formula	space group	system	functional	remark	result
KRbInLiCl$_{6}$	F$\bar{4}$3m	-	PBEsol	-	calculated direct gap E$_{g}$,dir 2.926 eV
Cd$_{2}$ZnN$_{2}$	I4/mmm	-	PBE	doubtful: it includes the strain energy of another functional's geometry	formation energy 0.34 eV/atom
Hf$_{2}$Ti$_{7}$	Amm2	+3% strain applied along the [100] axis	PBE	-	average volume per atom 18.8 Å3/atom
Zr$_{3}$Si$_{3}$N$_{8}$	Pm	-	MACE-MPA-0 (machine-learned potential)	without LO-TO splitting	maximum zone-center phonon frequency (no LO-TO splitting) 757 1/cm